Rh21CoPt2 (space group Immm)
functional: SevenNet-l3i5 (machine-learned potential)
formation energy: 0.00 eV/atom